Computed values

* thermal ALD of Ru on Ru(0001) using RuOF$_{4}$ and N$_{2}$H$_{4}$, doses: 10 Pa for 2 s then 100 Pa for 10 s, with 5 s purges: a mean-field microkinetic model on r²SCAN+rVV10//rev-vdW-DF2 (worse than guessing on published processes) (remark: this model missed its lab check; self-limited growth; may be a numerical spike; the outcome rests on a by-product's vapour pressure, which is very unsure; the cycles swing, perhaps falsely, and their mean is taken) net Ru growth per cycle at 200 °C 1.1 atoms/nm²